Calculated properties

## Y-doped polar orthorhombic Hf0.5Zr0.5O2 (Pca2₁) with Y on 6.25% of cation sites and charge-compensating vacancies on 1.56% of O sites, film orientation (001), biaxial strain -3%, one Hf15Zr15Y2O63 SQS, switching path: uniform, polar ↔ spacer layer swap
HSE06 on r²SCAN+rVV10 geometries results
calculated energy band gap (at the transition state): 5.14 eV

## polar orthorhombic (Pca21) ZrO2 with Y on 3.12% of the cation sites and Nb on 3.12% of the cation sites, stress-free, one quasi-random Zr30YNbO64 cell
hybrid DFT (HSE06) results
remark: not checked against measurements
calculated energy band gap (counting any defect levels): 4.78 eV

## antipolar orthorhombic (Pbca) HfO2 with Mg on 3.12% of the cation sites and compensating vacancies on 1.56% of the O sites, clamped to the polar phase's (111) plane at -2% biaxial strain, in its own lowest orientation, one quasi-random Hf31MgO63 cell
DFT-PBEsol results
remark: not checked against measurements
calculated energy band gap (counting any defect levels): 3.92 eV

## Ga-doped polar orthorhombic Hf0.5Zr0.5O2 (Pca2₁) with Ga on 6.25% of cation sites and charge-compensating vacancies on 1.56% of O sites, film orientation (111), 0% biaxial strain, Hf15Zr15Ga2O63 simulation cell, one quasi-random structure
HSE06 on r²SCAN+rVV10 geometries results
remark: not checked against measurements
calculated energy band gap (counting any defect levels): 5.15 eV

## Lu-doped polar orthorhombic ZrO2 (Pca2₁) with Lu on 12.5% of cation sites and charge-compensating vacancies on 3.12% of O sites, zero stress, one Zr28Lu4O62 special quasirandom structure (SQS)
DFT-PBEsol results
remark: not checked against measurements
calculated energy band gap (counting any defect levels): 3.58 eV

## monoclinic P21/c ZrO2 with 3.12% cation-site Ca doping and 1.56% of O sites vacant for charge compensation, epitaxially strained to the (001) plane of the polar phase at -1% biaxial strain, in its own lowest-energy orientation, single Zr31CaO63 SQS
DFT (LDA) results
remark: not checked against measurements
calculated energy band gap (counting any defect levels): 3.65 eV

## tetragonal (P42/nmc) ZrO2 with C on 6.25% of the cation sites, stress-free, one quasi-random Zr30C2O64 cell
DFT-PBEsol results
remark: not checked against measurements; the tetragonal cell is distorted, and is tetragonal only on average
calculated energy band gap (counting any defect levels): 3.88 eV

## tetragonal (P42/nmc) Hf0.5Zr0.5O2 with Ga on 6.25% of the cation sites and F on 3.12% of the anion sites, stress-free, one quasi-random Hf15Zr15Ga2O62F2 cell
DFT-PBEsol results
remark: not checked against measurements
calculated energy band gap (counting any defect levels): 4.17 eV

## wurtzite AlN with Zn on 25% of the cation sites and Hf on 25% of the cation sites, stress-free, one quasi-random Al24Zn12Hf12N48 cell, uniform polarization reversal through the layered hexagonal structure
HSE06 on r²SCAN+rVV10 geometries results
calculated energy band gap (at the transition state): 2.09 eV

## Yb-doped tetragonal (P42/nmc) HfO2 with Yb on 18.8% of cation sites and compensating vacancies on 4.69% of O sites, zero stress, one Hf26Yb6O61 special quasirandom structure (SQS)
DFT (r2SCAN) results
remark: not checked against measurements; the tetragonal cell is distorted, and is tetragonal only on average; nearer to cubic than to tetragonal; 4f levels left out
calculated energy band gap (counting any defect levels): 4.77 eV

## Ba-doped polar orthorhombic HfO2 (Pca2₁) with Ba on 3.12% of cation sites and charge-compensating vacancies on 1.56% of O sites, epitaxially strained to the (001) plane of the polar phase at -3% biaxial strain, in its own lowest-energy orientation, single Hf31BaO63 SQS
r²SCAN+rVV10 results
remark: not checked against measurements
calculated energy band gap (counting any defect levels): 4.60 eV

## rutile TiO2 with 2 La for Ti and 2 Cl for O in 8 formula units, lowest arrangement found, stress-free, space group P1
DD-PBE0 on r²SCAN+rVV10 geometries results
remark: not checked against measurements; the rutile cell is probably only metastable; the rutile cell is partly reconstructed
calculated energy band gap: 4.40 eV

## 5-layer stack of WS2 in AbA BcB CbC BaB AcA stacking, stacking written from the bottom layer up, anion sites capitalized
HSE06 on r²SCAN+rVV10 geometries results
remark: not checked against measurements
calculated energy band gap: 1.66 eV

## monoclinic P21/c HfO2 with 18.8% cation-site Ga doping and 4.69% of O sites vacant for charge compensation, zero stress, one Hf26Ga6O61 special quasirandom structure (SQS)
hybrid DFT (HSE06) results
remark: not checked against measurements
calculated energy band gap (counting any defect levels): 5.55 eV

## zinc blende Al0.67Sc0.33N co-doped with 2.08% Ca and 2.08% Hf on the cation sites, zero stress, one Al30Sc16HfCaN48 special quasirandom structure (SQS)
DFT (LDA) results
remark: the same calculation in HSE06 missed its lab check
calculated energy band gap (counting any defect levels): 2.27 eV

## (111)-oriented SrTiO3/BaTiO3 perovskite superlattice, 2 and 2 cation planes in turn, stress-free, space group Cm
DD-PBE0 on r²SCAN+rVV10 geometries results
remark: not checked against measurements
calculated energy band gap: 3.56 eV

## rutile TiO2 with 2 Al for Ti and 1 O vacancy in 8 formula units, lowest arrangement found, (100) film at -1% biaxial strain, space group P1
DFT-PBEsol results
remark: not checked against measurements
calculated energy band gap: 2.17 eV

## wurtzite-structure GaN with 16.7% of its cation sites occupied by La, (0001) film, -1% biaxial strain, one Ga40La8N48 SQS, lowest-barrier unconstrained switching path found, 48 f.u.
HSE06 on r²SCAN+rVV10 geometries results
calculated energy band gap (at the transition state): 2.45 eV

## monoclinic P21/c HfO2 with 12.5% cation-site Cr doping and 3.12% of O sites vacant for charge compensation, zero stress, one Hf28Cr4O62 special quasirandom structure (SQS)
hybrid DFT (HSE06) results
remark: not checked against measurements
calculated energy band gap (counting any defect levels): 3.58 eV

## rock salt AlN with Yb on 8.33% of the cation sites, stress-free, one quasi-random Al44Yb4N48 cell
HSE06 on r²SCAN+rVV10 geometries results
remark: this method missed its lab check; 4f levels left out
calculated energy band gap (counting any defect levels): 4.30 eV

## antipolar Pbca-Hf0.25Zr0.75O2 with 3.12% of the host cations replaced by cerium, zero stress, one Zr24Hf7CeO64 special quasirandom structure (SQS)
HSE06 on r²SCAN+rVV10 geometries results
remark: not checked against measurements
calculated energy band gap (counting any defect levels): 4.15 eV

## monoclinic (P21/c) ZrO2 with Al on 12.5% of the cation sites, Ge on 6.25% of the cation sites and compensating vacancies on 3.12% of the O sites, stress-free, one quasi-random Zr26Al4Ge2O62 cell
HSE06 on r²SCAN+rVV10 geometries results
remark: not checked against measurements
calculated energy band gap (counting any defect levels): 5.01 eV

## perovskite SrTiO3:Ba (3 Ba_Sr per 4 f.u.), lowest arrangement found, (001) film clamped to the lattice of SrVO3, space group P4mm
HSE06 on r²SCAN+rVV10 geometries results
remark: not checked against measurements; functionals give different forms of the perovskite cell; for one orientation of the dopants
calculated energy band gap: 3.48 eV

## Y-doped polar orthorhombic HfO2 (Pca2₁) with Y on 6.25% of cation sites and charge-compensating vacancies on 1.56% of O sites, zero pressure, single Hf30Y2O63 SQS realization, uniform (no nucleation or domain walls) switching through the tetragonal phase
HSE06 on r²SCAN+rVV10 geometries results
remark: the tetragonal structure is distorted
calculated energy band gap (at the transition state): 5.50 eV

## perovskite BaTiO3 with 2 Ta for Ti and 1 Ba vacancy in 8 formula units, lowest arrangement found, stress-free, space group Cm
DD-PBE0 on r²SCAN+rVV10 geometries results
remark: not checked against measurements
calculated energy band gap: 3.46 eV

## wurtzite AlN with B on 12.5% of the cation sites and Y on 12.5% of the cation sites, stress-free, one quasi-random Al36B6Y6N48 cell, lowest unconstrained path found for polarization reversal in 48 formula units
HSE06 on r²SCAN+rVV10 geometries results
calculated energy band gap (at the transition state): 3.89 eV

## perovskite-type CaTiO3 with 1 Ti atom and 2 O atoms removed from a cell of 8 formula units, lowest-energy configuration found, zero stress, space group P1
r²SCAN+rVV10 results
remark: not checked against measurements
calculated energy band gap: 2.54 eV

## Pbca-HfO2 (antipolar orthorhombic polymorph), epitaxially strained to the (001) plane of the polar phase at -2% biaxial strain, in its own lowest-energy orientation
HSE06 on r²SCAN+rVV10 geometries results
remark: not checked against measurements
calculated energy band gap: 6.02 eV

## polar o-ZrO2 with 9.38% of the cations replaced by Ge, fully relaxed, one Zr29Ge3O64 SQS, uniform shift-across (SA) switching path through Pbcm, O passing through the cation planes
HSE06 on r²SCAN+rVV10 geometries results
remark: the polar phase is strongly distorted
calculated energy band gap (at the transition state): 4.99 eV

## rutile polymorph of TiO2, (100) film at -2% biaxial strain, space group Pnnm
HSE06 on r²SCAN+rVV10 geometries results
remark: not checked against measurements
calculated energy band gap: 3.53 eV

## polar o-HfO2 with 6.25% of the cations replaced by C, zero pressure, single Hf30C2O64 SQS realization, uniform (no nucleation or domain walls) switching through the tetragonal phase
HSE06 on r²SCAN+rVV10 geometries results
remark: the tetragonal structure is no minimum here, so the path may pass by others
calculated energy band gap (at the transition state): 5.75 eV

## cubic zinc-blende Al0.83Sc0.17N with 16.7% of the cations substituted by Lu, zero stress, one Al32Sc8Lu8N48 special quasirandom structure (SQS)
DFT-PBEsol results
remark: the same calculation in HSE06 missed its lab check
calculated energy band gap (counting any defect levels): 2.69 eV